Computed values

Within r²SCAN+rVV10, sodium hexabromorhenate(IV) (Na2ReBr6) in P2_1/c, monoclinic is found to have a density of 4.83 g/cm³, an energy above competing phases of -27 meV/atom and a cohesive energy of 3.15 eV/atom. Within r2SCAN, Y3Te2S2 in C2/m is found to have a density of 4.95 g/cm³, an energy above competing phases of 36 meV/atom, a cohesive energy of 5.27 eV/atom and a states at Fermi level of 0.26 per eV per atom. When GdVO4 (I41/amd) is measured, the density is 5.47 g/cm³ (single crystal). gadolinium orthovanadate (GdVO4) in I4_1/amd, tetragonal was studied in r²SCAN+U, where its density equals 5.48 g/cm³ and its energy above competing phases equals -205 meV/atom. Within r2SCAN, scheelite-type silver pertechnetate in I4_1/a, tetragonal is found to have a density of 5.52 g/cm³, an energy above competing phases of -155 meV/atom and a cohesive energy of 4.63 eV/atom. Ga9Rh2Sc3 in Immm, orthorhombic was studied in r2SCAN, where its density equals 7.01 g/cm³, its energy above competing phases equals 20 meV/atom, its cohesive energy equals 4.13 eV/atom and its states at Fermi level equals 0.32 per eV per atom. KCuZrTe3 in Cmcm was studied in r2SCAN, where its density equals 5.35 g/cm³, its energy above competing phases equals -33 meV/atom, its cohesive energy equals 3.83 eV/atom and its states at Fermi level equals 0.04 per eV per atom. Within r²SCAN+rVV10, cesium fluorosulfonate (CsSO3F) in P2_1/c, monoclinic is found to have a density of 3.60 g/cm³, an energy above competing phases of -116 meV/atom and a cohesive energy of 4.22 eV/atom. Within r²SCAN+rVV10, Sb16Te3 in R-3m, rhombohedral is found to have a density of 6.55 g/cm³, an energy above competing phases of 2 meV/atom, a cohesive energy of 2.78 eV/atom and a states at Fermi level of 0.05 per eV per atom. huntite-type CeFe3B4O12 was studied in r²SCAN+U, where its density equals 4.40 g/cm³ and its energy above competing phases equals 11 meV/atom. weberite calcium pyroantimonate was studied in r2SCAN, where its density equals 5.16 g/cm³, its energy above competing phases equals -79 meV/atom and its cohesive energy equals 4.98 eV/atom. Sc3Se3S in I4_132, cubic was studied in r²SCAN+rVV10, where its density equals 4.42 g/cm³, its energy above competing phases equals 26 meV/atom, its cohesive energy equals 5.43 eV/atom and its states at Fermi level equals 0.41 per eV per atom. In the lab, MgSe (phase not stated) shows a density of 4.268 g/cm³ and a cohesive energy of 662 kJ/mol (heats of formation). Within r²SCAN+rVV10, wurtzite magnesium selenide in P6_3mc, hexagonal is found to have a density of 3.30 g/cm³, an energy above competing phases of 14 meV/atom and a cohesive energy of 3.71 eV/atom. Within r2SCAN, NaSn in I41/acd is found to have a density of 3.96 g/cm³, an energy above competing phases of 8 meV/atom and a cohesive energy of 2.43 eV/atom. Within r2SCAN, AuCa3Ge3 in C2/m, monoclinic is found to have a density of 5.47 g/cm³, an energy above competing phases of -3 meV/atom, a cohesive energy of 3.82 eV/atom and a states at Fermi level of 0.23 per eV per atom. ZnSiAsP in Cc was studied in r2SCAN, where its density equals 4.12 g/cm³ and its energy above competing phases equals 4 meV/atom. ZrMnLa2O6 in P2_1/c, monoclinic was studied in r²SCAN+U, where its density equals 6.26 g/cm³ and its energy above competing phases equals 2 meV/atom. Lu3Te4 in Cmmm, orthorhombic was studied in r2SCAN, where its density equals 7.93 g/cm³, its energy above competing phases equals -15 meV/atom, its cohesive energy equals 4.65 eV/atom and its states at Fermi level equals 0.27 per eV per atom. Within r2SCAN, AlGeO3 in C2/m is found to have a density of 4.62 g/cm³, an energy above competing phases of 16 meV/atom and a cohesive energy of 5.64 eV/atom. InCo4CuTe8 in F-43m, cubic was studied in r2SCAN, where its density equals 7.17 g/cm³, its energy above competing phases equals 73 meV/atom and its cohesive energy equals 3.24 eV/atom. In the lab, NbSi2 (hexagonal, P6222) shows a density of 5.7 g/cm³ (298 K). NbSi2 in Cmcm was studied in r2SCAN, where its density equals 5.50 g/cm³, its energy above competing phases equals 136 meV/atom, its cohesive energy equals 5.65 eV/atom and its states at Fermi level equals 0.38 per eV per atom. AlLa2Te in C2/m, monoclinic was studied in r2SCAN, where its density equals 5.50 g/cm³, its energy above competing phases equals 189 meV/atom, its cohesive energy equals 4.39 eV/atom and its states at Fermi level equals 0.57 per eV per atom. NiTi2Si2 in Immm, orthorhombic was studied in r2SCAN, where its density equals 5.07 g/cm³, its energy above competing phases equals 53 meV/atom, its cohesive energy equals 5.46 eV/atom and its states at Fermi level equals 0.77 per eV per atom. Y3Ag2 in P4/mbm (no spin) was studied in r²SCAN+rVV10, where its density equals 6.22 g/cm³, its cohesive energy equals 4.08 eV/atom and its states at Fermi level equals 1.572 per eV per atom. KIrSi in P4/nmm was studied in optB86b-vdW, where its density equals 6.27 g/cm³, its energy above competing phases equals 9 meV/atom and its states at Fermi level equals 0.14 per eV per atom. Within r2SCAN, Hf3SiO8 in I-42m, tetragonal is found to have a density of 9.07 g/cm³, an energy above competing phases of 58 meV/atom and a cohesive energy of 7.44 eV/atom. Cu6Mn9O20 in Cm was studied in r²SCAN+U, where its density equals 5.40 g/cm³ and its energy above competing phases equals 25 meV/atom. Al2In2Ba in I4/mmm, tetragonal was studied in r2SCAN, where its density equals 5.25 g/cm³, its energy above competing phases equals 7 meV/atom, its cohesive energy equals 3.19 eV/atom and its states at Fermi level equals 0.20 per eV per atom. BaSrZnWO6 in F-43m was studied in r2SCAN, where its density equals 7.29 g/cm³, its energy above competing phases equals 13 meV/atom and its cohesive energy equals 5.73 eV/atom. CuV in P2_1/m, monoclinic was studied in r2SCAN, where its density equals 7.52 g/cm³, its energy above competing phases equals 59 meV/atom, its cohesive energy equals 4.22 eV/atom and its states at Fermi level equals 0.51 per eV per atom. MgCu2SiTe4 in I-4, tetragonal was studied in r²SCAN+rVV10, where its density equals 5.22 g/cm³, its energy above competing phases equals 39 meV/atom and its cohesive energy equals 3.40 eV/atom. Within r²SCAN+U, Li2Ni2GaAlO6 in C2 is found to have a density of 5.19 g/cm³ and an energy above competing phases of 27 meV/atom. Within r2SCAN, AlCuOTe in P4/nmm, tetragonal is found to have a density of 6.14 g/cm³, an energy above competing phases of 462 meV/atom, a cohesive energy of 4.23 eV/atom and a states at Fermi level of 0.24 per eV per atom.